Simulation summary

cadmium zinc hafnium oxide (CdZnHf4O10) (Amm2, orthorhombic)
functional: r2SCAN
effective mass of electrons: 0.50 m_0

GaAlAsSb (R3m)
functional: PBE+SOC
effective mass of electrons: 0.10 m_0

Ga4TeSe2S (P3m1)
functional: PBE+D3(BJ)
effective mass of electrons: 0.12 m_0

ScInN2 (C2)
functional: PBE
effective mass of electrons: 0.21 m_0

PbHfSi2O8 (Imm2, orthorhombic)
functional: r2SCAN
effective mass of electrons: 0.31 m_0

yttrium iodide (YI3), two-dimensional crystal
functional: PBEsol
effective mass of electrons: 1.35 m_0

HfZrS3Se (P3m1), +2% uniaxial strain along [0001]
functional: LDA
remark: doubtful: the gap is so narrow that the bands may be inverted
effective mass of electrons: 0.47 m_0

scandium indium oxide (Sc3InO6) (Pc, monoclinic)
functional: PBEsol
effective mass of electrons: 0.58 m_0